Simulation summary

Au6Ag5In intermetallic, (001) thin film, approximately 12 Å in thickness, {110}-oriented with respect to the parent tetragonal axes | LDA (VWN) (remark: doubtful) | mean density of states in a window of roughly ±0.2 eV centred on EF: 0.342 states/eV per atom
CuAu-ordered CuInS2 in P-4m2, Pd substituting for In, 1 in 8 | SOGGA (remark: doubtful: the moment doesn't fit the electron count, so bands are partly filled on this k-mesh) | net spin magnetic moment per cell: 1.164 μ_B | highest spin moment of any atom: 0.358 μ_B
SnGeSeTe in P3m1, neutral Ge interstitial, 48-atom cell | DFT (r2SCAN) (remark: doubtful: the cells may differ in a second way, such as a distortion that only some of them made, so their differences needn't come from the stated change) | displacement d_max of the most displaced host atom: 0.592 angstrom
Sr2La4Sn3O2 in I4/mmm, (101) surface, 9.7 Å film | vdW-DF-C09 (remark: doubtful: it includes the strain energy of another functional's geometry) | surface energy per unit area: 0.96 J m⁻²
Hf2InB2 in Cmmm | r2SCAN+SOC | mean atomic volume: 14.8 Å3/atom
Ba2PbSrO4 (barium lead strontium oxide) in Cmmm, No. 65 | DFT (LDA) (remark: doubtful) | directional harmonic mean hole mass ⟨1/mh*⟩⁻¹: 0.893 mₑ
Co2CuAg3Al4 intermetallic in Amm2, No. 38 | DFT-PBEsol | mass per unit volume: 7.002 g cm⁻³ | mean nearest-neighbor separation: 2.667 angstrom | lattice parameter a: 3.885 angstrom | b: 3.887 angstrom | c: 19.25 angstrom | average distance from Cu to its 12 nearest neighbors: 2.684 angstrom
Ga6AlP5As2 in Cm, No. 8, neutral As monovacancy (site 1 of 2), 42-atom supercell, referenced to the pure elements | r2SCAN+D3(BJ)-ATM | formation enthalpy: 3.82 eV
IrAgCu6 intermetallic in P4/mmm, No. 123 | DFT (r2SCAN) | mean density of states in a window of roughly ±0.4 eV centred on EF: 0.563 states/eV per atom
L12 Pt3Pb in Pm-3m, No. 221 | DFT-PBEsol | bulk modulus B0: 204 GPa
La3YSb4 in Cmmm | DFT-PBEsol | mean atomic volume: 32.3 Å3/atom
CuCoSi (copper cobalt silicide) in P-62m, No. 189 | DFT (r2SCAN) | mean density of states in a window of roughly ±0.4 eV centred on EF: 0.370 states/eV per atom
La2Sc4Ge3O2 in I4/mmm, No. 139 | r2SCAN+rVV10 | mean atomic volume: 20.0 Å3/atom
MnBe5Te6 (manganese beryllium telluride) in Cm, No. 8 | hybrid DFT (HSE06) | ΔEf: -0.50 eV atom⁻¹
InGaN2 in R3m, neutral In-on-Ga antisite, 28-atom cell, from the pure elements | DFT (LDA) (remark: doubtful: it includes the strain energy of another functional's geometry) | formation enthalpy: 0.71 eV
Mg2SnZnO4 in Pmm2, Au substituting for Zn, 1 in 4 | mBEEF (remark: doubtful: it includes the strain energy of another functional's geometry) | energy of substitution: 1.05 eV
MnSn4Te5 (manganese tin telluride) in I4, No. 79, (110) slab, 6.9 Å slab | PBEsol+SOC (remark: not the ground state) | net spin moment: 0.50 μB/atom
Hf3Si2 in P4/mbm, Fe substituting for Hf (6-fold site), 1 in 18 | r2SCAN+rVV10 (remark: doubtful: it includes the strain energy of another functional's geometry) | energy of substitution: 2.52 eV
CaYPt2 intermetallic in Fm-3m, No. 225, Al substitutional on Pt, substituted fraction x = 1/16 | MGGAC | mean density of states in a window of roughly ±0.4 eV centred on EF: 0.461 states/eV per atom
TaRhCu2 in I-4m2, neutral Cu vacancy (site 1 of 2), 36-atom cell, from the pure elements | r2SCAN+SOC (remark: doubtful: it includes the strain energy of another functional's geometry) | formation enthalpy: 0.88 eV
MoRuGe in P-6m2, (11-20) surface, 8.4 Å film | DFT (r2SCAN) | surface energy per unit area: 2.31 J m⁻²
Mg4La2PtAg intermetallic in Amm2, No. 38, (110) slab, 5.8 Å slab | r2SCAN+D3(BJ) | surface energy per unit area: 1.27 J m⁻²
(311)-oriented Cu3Au-type Pt3Sn surface, 3.6 Å slab | r2SCAN+D3(BJ)-ATM+SOC (remark: doubtful: it includes the strain energy of another functional's geometry) | surface energy per unit area: 1.78 J m⁻²
Sc4FeZn3 intermetallic in P4/mmm, No. 123, (110) slab, 9.1 Å slab | DFT-PBEsol | work function: 3.78 eV
W5Mo3 in Pmm2, neutral W vacancy (site 1 of 5), 32-atom cell, W-rich | DFT (r2SCAN) | formation enthalpy: 3.59 eV
Ba4SrAu intermetallic in P2_1/m, No. 11 | DFT-PBEsol | ΔEf: -0.21 eV atom⁻¹
Hf3Zn2 intermetallic in P4/mmm, No. 123, (110) slab, 4.6 Å slab | WC (remark: doubtful: it includes the strain energy of another functional's geometry) | surface energy per unit area: 2.17 J m⁻²
Co2AgCu2Al5 in Cm, neutral Al vacancy (6-fold site), 30-atom cell | vdW-DF-cx (remark: doubtful: the average over energy may be far from the value at the Fermi level itself, and can even change the other way) | mean density of states in a window of roughly ±0.4 eV centred on EF: 0.475 states/eV per atom
TbIr2B2 (terbium iridium boride) in Fddd, No. 70 | DFT-PBEsol | mean atomic volume: 14.4 Å3/atom
Ag2CdGeS4 in I-42m, No. 121, neutral Cd monovacancy, 32-atom supercell, referenced to the pure elements | PET-OMAD-S (machine-learned potential) | formation enthalpy: 2.51 eV
Cd3Zn2S2Se3 in R3m, (11-20) surface, 4.1 Å film | optPBE-vdW | conduction band minimum below the vacuum level: 3.97 eV
Ba3Nb2CrO9 in P-3m1 | DFT (r2SCAN) | mean density of states in a window of roughly ±0.4 eV centred on EF: 0.141 states/eV per atom | spin polarization near the Fermi level: -75.60 % | highest spin moment of any atom: 2.396 μ_B